Calculated properties

Crystal & System & Functional & Remark & Result \\
\hline
Mg_Al at the Σ5 (310)[001] STGB of CsCl-type RuAl & Al substitutional site, 0.9 Å off the boundary plane, 1 solute/0.84 nm² & r²SCAN & not checked against measurements & solute segregation energy, referenced to a substitutional site in bulk RuAl (negative values favour segregation) -0.32 eV \\
amorphous Si3N4 with 4.3 NH2 and 4.3 NH per nm² & reaction N-H* + Ti(NMe2)4 → N-Ti(NMe2)3* + HNMe2 (Ti(NMe2)4 = tetrakis(dimethylamido)titanium) at a full inhibitor layer of acetylacetone (enol) (bound by Hacac + NH2* → C5H7O2* + NH3; 3.4 per nm²), less one molecule per cell,, 1.16 nm² cell & ωB97M-V//r2SCAN+rVV10 & not checked against measurements; a higher saddle may lie on the way; from a constrained structure, not a true saddle; its edge-sharing tetrahedra may be unusually reactive; one patch of a glass that a learned potential made; the slab has a lower form & E$_{TS}$ relative to the separated reactants 1.87 eV; reaction barrier from the adsorbed state 2.50 eV; change in transition-state energy on inhibition, inhibited minus uninhibited, most favourable site on each surface 2.20 eV \\
near-interfacial V_O in an amorphous SiO$_{2}$/InGaZnO$_{4}$ bilayer, both layers amorphous & 1.2 Å into the amorphous InGaZnO4 from interface 2, total charge +2, reaction: H in the O vacancy + H on a nearby anion → the vacancy + H2 & r²SCAN & one path at one site in one model; the bonds that change differ from those named; may include a change elsewhere in the stack; the reactants have a lower arrangement; only H's modes are counted; not checked against measurements & ΔE$_{ZPE}$‡ (forward, H) -0.081 eV; zero-point energy correction to the forward activation energy, with deuterium -0.057 eV; ZPE(transition state) − ZPE(final state) for hydrogen -0.005 eV; zero-point energy correction to the reverse barrier for deuterium -0.004 eV; ΔE$_{ZPE}$ (reaction, H) -0.075 eV; ZPE correction to the reaction energy (D) -0.053 eV \\
Pd_4/AlN(10-10) (clean surface) & lowest-energy isomer identified, without surface reaction & r2SCAN+rVV10 & this method missed its lab check; this method wrongly makes the bulk metal magnetic & formation energy per atom relative to the bulk metal 0.98 eV \\
InGaZnO$_{4}$ (amorphous, low density, 4.75 g/cm³) & O atom (bonded to 2 In and 1 Ga; 3.64 Å from the defect) at an O vacancy (charge +2; the missing O was bonded to 1 In and 1 Ga; nearest metals In at 2.4 Å, Ga at 2.5 Å, In at 3.0 Å, Ga at 3.3 Å and Zn at 3.3 Å) & LAK on r2SCAN geometries & such values missed their lab check; a learned potential made the glass; includes a lasting rearrangement of the glass & ¹⁷O quadrupole coupling constant (C_Q) 5.06 MHz \\
amorphous HfO$_{2}$ with an initial OH coverage of 6.7 nm⁻², after substitution of 3.3 OH/nm² by Br & 1.20 nm² surface cell & r2SCAN+rVV10 & a rebuilt layer, which a real surface needn't reach; one patch of a glass that a learned potential made & HOMO level of the slab relative to vacuum -6.96 eV; slab E$_{C}$ relative to the vacuum level -3.02 eV \\
methylated amorphous SiO$_{2}$ as a model for SiOCH, with 2.8 Si–CH$_{3}$ nm⁻² and 1.4 OH nm⁻² & reaction O-H* + Mo(NtBu)2(NMe2)2 → O-Mo(NtBu)(NHtBu)(NMe2)2* (Mo(NtBu)2(NMe2)2 = bis(tert-butylimido)bis(dimethylamido)molybdenum), supercell area 1.45 nm², p$_{gas}$ = 10 Pa & transition-state theory on HSE06-D3(BJ)//r2SCAN+rVV10 & r2SCAN+rVV10 missed its lab check on sticking probabilities; one patch of a glass that a learned potential made; the product can fall back, so it assumes a further step that takes 1 s; the slab may have a lower form; with estimated vibrations & log₁₀ of the net reaction rate per surface site (s⁻¹) at 150 °C, side reactions ignored -2.1; log₁₀ of the net reaction rate per surface site (s⁻¹) at 250 °C, side reactions ignored -5.1; log₁₀ of the net reaction rate per surface site (s⁻¹) at 350 °C, side reactions ignored -7.1; log₁₀ of the net reaction rate per surface site (s⁻¹) at 450 °C, side reactions ignored -8.5 \\
first intermediate species in the mechanism by which OH⁻ splits the Ge–O linkage of GeCl$_{2}$(OH)–OGeH$_{3}$ (a molecular cluster model of GeO$_{2}$) in water & 3 further explicit waters, etchant at 1 mol/L, associative path; at this point: adduct & B3LYP-D4/C-PCM & - & r(Ge–O_leaving) 1.780 Å \\